r²SCAN+rVV10//rev-vdW-DF2 gives the reaction Ti(N(CH3)2)2Cl2* → Ti(N(CH3)2)2Cl* + Cl* on Si-terminated C54-TiSi2(111) (remark: this method puts whole depositions too far uphill) an energy of reaction with all species adsorbed separately of 0.56 eV.

B2GP-PLYP-D3(BJ)//ωB97X-D3(BJ) predicts that gas-phase MoCl$_4$(OH) fragmenting into MoCl$_3$(OH) and atomic chlorine (remark: not checked against measurements) has a dissociation energy at 0 K of 2.35 eV.

rev-vdW-DF2//r²SCAN+rVV10 predicts that the etch step (*N)2(*NH)Si(NH2) + HBr(g) → (*N)2(*NH)SiBr + NH3(g) (HBr replacing NH2) on β-Si3N4(0001) with 6.0 NH2 and 6.0 NH per nm² (1.50 nm² cell) (remark: not checked against measurements) has a ΔE$_{rxn}$ (separated reactants → separated products) of -0.39 eV, an E(adsorbed products) − E(separated reactants) of -0.64 eV and an E$_{des}$(product) of 0.25 eV.

ωB97M-V//ωB97X-D3(BJ) gives the gas-phase reaction BiOF⁻ → BiF⁻ + O (remark: not checked against measurements) an E$_{diss}$ at 0 K of 3.85 eV.

ωB97X-D3(BJ) gives gaseous GaCl2(NHtBu)⁺ (doublet, cation of: (tert-butylamido)dichlorogallium) (remark: the ion is at best metastable) a center-to-ligand Ga-Cl separation of 2.078 Å, a d(Ga–N) of 1.957 Å, a Cl–Ga–Cl angle of 135 degrees, a smallest Cl–Ga–N bond angle of 112 degrees and a maximum bond angle θ(Cl-Ga-N) of 113 degrees.

DFT (r2SCAN) gives an O atom (bonded to 2 Ga and 2 Zn; 3.48 Å from the defect) at interstitial H (charge -1; as a hydroxyl; nearest metals Zn at 2.5 Å, In at 2.6 Å, Ga at 2.6 Å, Zn at 2.6 Å and Zn at 2.7 Å) in amorphous oxide with a metal composition of In:Ga:Zn = 2:1:2 (remark: not checked against measurements; a learned potential made the glass; it may ionize in a larger cell; metals trap two of the electrons, and in HSE06 such forms are almost never as stable as charge +1; without the cell's charged background, about 0.2 eV higher per unit of positive charge; with the core hole its sign may differ) an initial-state O 1s core-level binding energy shift relative to the O average in the defect-free film of 0.68 eV and an initial-state oxygen 1s core-electron binding energy minus that of the same atom without the defect of 0.52 eV.

transition-state theory on optB88-vdW//r²SCAN+rVV10 gives the reaction O-H* + MoOF4 → O-MoOF3* + HF on TiN(111), with a full layer of O in the places of the next N, and H on one O in three (0.93 nm² cell, gas at 10 Pa) (remark: r2SCAN+rVV10 missed its lab check on sticking probabilities; crowded by its periodic images; the adsorbed molecule is an ion; with estimated vibrations) a log10 of the site-normalised net rate (s⁻¹) at 150 °C, parallel reactions not considered of 4.3, a log10 of the site-normalised net rate (s⁻¹) at 250 °C, parallel reactions not considered of 4.2, a log10 of the site-normalised net rate (s⁻¹) at 350 °C, parallel reactions not considered of 4.2 and a log10 of the site-normalised net rate (s⁻¹) at 450 °C, parallel reactions not considered of 4.2.

rev-vdW-DF2 gives AlH(CH$_3$)I on the γ-TiAl(110) surface terminated by Al (remark: this method missed its lab check; some starts fell apart, so it may be short-lived) an E$_{ad}$ (negative = bound) of -1.90 eV and an E$_{form}$ using solid Al and CH$_4$, HI and H$_2$ gases as references of -1.80 eV.

rev-vdW-DF2 on r²SCAN+rVV10 geometries gives one Re atom on a free-standing trigonal-prismatic (1H) WSe$_2$ monolayer lacking one Se atom in the upper face and the Se atom directly beneath it (remark: the same calculation in r2SCAN+rVV10 missed its lab check; a second code binds it more weakly) a depth of the deepest binding site below the free-atom energy (positive if bound) of 4.68 eV and an energy at the penetration transition state, referenced to the free atom of -3.41 eV.

RPBE//r²SCAN+rVV10 gives the reaction GeH4(g) → GeH3* + H* (dissociative adsorption; GeH3 goes to the Ge atom and H to the Sn atom) at the two atoms of one dimer (bare Ge and bare Sn) on otherwise H-covered Ge(001)-2×1 (2.56 nm² cell) (remark: not checked against measurements; other bonds change too; the product isn't quite the equation's) a product energy referenced to the separated reactants of 0.58 eV.

ωB97M-V//ωB97X-D3(BJ) predicts that the unimolecular decomposition of isolated SnCl$_3$(OCH$_2$CF$_3$)⁺ to Cl and a rearranged SnCl$_2$(OCH$_2$CF$_3$)⁺ ion (remark: not checked against measurements) has an E$_{diss}$ at 0 K of 1.24 eV.

ωB97M-V//ωB97X-D3(BJ) predicts that the gas-phase dissociation Nb(NtBu)(OH)⁻ → Nb(OH)⁻ + NtBu (remark: not checked against measurements; a ground state's spin is unsure) has an E$_{diss}$ at 0 K of 5.35 eV.